Simulation summary

the tantalum niobium carbide TaNb3C4 (Pm-3m, #221) was studied in PET-OMat-S (machine-learned potential), where its incompressibility equals 291 GPa.
Within r2SCAN+D3(BJ), a neutral Se-on-Au antisite (4-fold site) in beta-AuSe (C2/m) (36-atom cell) is found to have a DOS within ~0.4 eV of E_F of 0.201 states/eV per atom.
The (100) surface of TiSnO4 (Cmmm) (10.0 Å film) was studied in rev-vdW-DF2, where its EA equals 6.78 eV.
As substituting for C (site 2 of 2) in Si3CGe2 (Cm) (1 in 6) was studied in PET-MAD-S 1.6 (machine-learned potential), where its substitution energy E_sub equals -0.94 eV.
Within CHGNet 0.3.0 (machine-learned potential), NiAs-type NiTe(10-10) (P6_3/mmc, #194) (10.3 Å thick layer) is found to have a surface energy of 0.32 J m-2.
Within PET-MAD-S 1.6 (machine-learned potential), the zirconium ruthenium vanadium silicide Zr3Ru3VSi2 (P-62m, #189) is found to have a VRH shear modulus G of 97.89 GPa, a Young's modulus (Voigt–Reuss–Hill average) of 247.5 GPa, a C11 of 315.2 GPa, a C12 of 89.58 GPa, a C13 of 120.5 GPa and a C33 of 283.7 GPa.
Within LAK, neutral antisite As on the Se sublattice (site 1 of 2) in a sheet of As2Se3 (periodic cell with 30 atoms) is found to have a computed HOMO-LUMO gap of 0.939 eV.
The (010) surface of Ca3Au (Pnma) (9.7 Å film) was studied in DFT (PBEsol), where its vacuum work function equals 2.70 eV.